Calculated properties

A (112̄0)-oriented surface of rhombohedral ScO (R3̄m) (8.2 Å thick layer) was studied in DFT (PBEsol), where its specific surface energy equals 1.2 J/m^2. A (110)-oriented surface of tetragonal Sc₅Ru₄Au (P4/mmm) (6.8 Å thick layer) was studied in r2SCAN meta-GGA, where its work function φ equals 4.1 eV. Within r2SCAN meta-GGA, bismuth substituting for zinc in orthorhombic ZnSiN₂ (Pna2₁) (1 of 8 replaced) is found to have a M_tot per cell of 1 μB and a highest spin moment of any atom of 0.168 μB. tetragonal La₂AgZn₄Ge₃ (P4̄m2) was studied in r2SCAN meta-GGA, where its unit cell dimension a equals 4.320 Å and its c-axis lattice parameter equals 10.59 Å. Within DFT (PBEsol), C substituting for N (4-fold site) in NaLi2H3N2 (Pm) (1 in 8) is found to have a calculated highest occupied to lowest unoccupied eigenvalue gap of 0.097 eV. Within DFT-LDA, Se substituting for As (site 2 of 3) in In5AlN3As3 (Cm) (1 in 9) (remark: doubtful: it includes the strain energy of another functional's geometry) is found to have a substitutional energy of -0.7 eV. tetragonal Y₂Rh₅P₂ (P4/mmm) was studied in r2SCAN meta-GGA, where its average DOS within approximately ±0.4 eV of the Fermi level equals 0.450 states/eV per atom. Within DFT (PBEsol), tetragonal RuPtGa₂ (P4/mmm) is found to have an average DOS within approximately ±0.4 eV of the Fermi level of 0.314 states/eV per atom. A (001)-oriented surface of orthorhombic ScZnIn₂ (Cmcm) (7.4 Å thick layer) was studied in DFT (PBEsol) (remark: doubtful), where its average DOS within approximately ±0.2 eV of the Fermi level equals 0.679 states/eV per atom. The neutral yttrium self-interstitial in rhombohedral Ca₄Y₃ScTe₈ (R3̄m) (32-site supercell, all Δμ = 0 relative to the elemental phases) was studied in PET-MAD-S 1.6 (machine-learned potential), where its defect formation enthalpy ΔH_f equals 2.5 eV. The (100) surface of Cu8As (I4/mmm) (7.7 Å film) was studied in DFT (PBEsol), where its specific surface energy equals 1.6 J/m^2. Within HSE06 hybrid DFT, a (001)-oriented surface of monoclinic ordered CoSn₀.₅Ge₀.₅ (P2₁/c) (10.7 Å thick layer) is found to have a calculated E_gap of 0.0 eV. Within SCAN+rVV10, monoclinic Fe₅Co₃Ni₂ (C2/m) is found to have a net magnetic moment μ of 2.2 Bohr magnetons per atom. Pt substituting for Cu in L10 AuCu (P4/mmm) (1 in 16) was studied in DFT (PBEsol), where its substitutional energy equals 0.2 eV. orthorhombic HgAuCu₄Sb₂S₈ (Amm2) was studied in r2SCAN meta-GGA, where its crystallographic density D_x equals 5.609 g/cm3, its average nearest-neighbour interatomic distance equals 2.346 Å, its unit cell dimension a equals 7.862 Å, its b-axis lattice constant equals 7.883 Å, its c-axis lattice parameter equals 11.00 Å and its Au–neighbour distance averaged over the 4 closest atoms equals 2.486 Å. A film with its surfaces parallel to the (010) planes of NbW₂Mo (~9 Å thick, indexed on the ordered crystal's axes, outermost Mo replaced by Ta) was studied in rev-vdW-DF2, where its average DOS within approximately ±0.2 eV of the Fermi level equals 0.718 states/eV per atom. The neutral niobium vacancy in cubic Nb₃Mo₁₃ (Pm3̄m) (Mo-rich limit, 32-atom supercell) was studied in HSE06 hybrid DFT (remark: doubtful: it includes the strain energy of another functional's geometry), where its defect formation enthalpy ΔH_f equals 4.4 eV. Within r2SCAN meta-GGA, trigonal Cs₂CoSeSF (P3m1) is found to have a calculated E_gap of 1.2 eV. HfSTe (P3m1) was studied in r2SCAN+D3(BJ) (remark: doubtful: the gap is so narrow that the bands may be crossed or inverted), where its calculated direct gap E_g,dir equals 0.795 eV. Within r2SCAN meta-GGA, a (101̄0)-oriented surface of trigonal MgPb₂S₂Se (P3̄m1) (14.0 Å thick layer) is found to have a CBM depth below vacuum of 3.9 eV. Ti2NbCN2 (I4mm) was studied in DFT (PBEsol), where its lowest zone-center optical phonon frequency (negative if imaginary) equals 187.0 1/cm. Within MS1, a film with its surfaces parallel to the (112̄0) planes of TiSe (slab thickness of about 8 Å) is found to have a work function φ of 3.6 eV. Within r2SCAN meta-GGA, rhombohedral LaY₃HfZr₃O₁₄ (R3̄m) (remark: doubtful) is found to have a reciprocal of the direction-averaged inverse hole effective mass of 0.825 mₑ. tetragonal Ga₄Al₃P₇ (I4̄m2) was studied in DFT (PBEsol), where its calculated largest energy gap near the Fermi level equals 1.468 eV and its calculated highest occupied to lowest unoccupied eigenvalue gap equals 1.468 eV.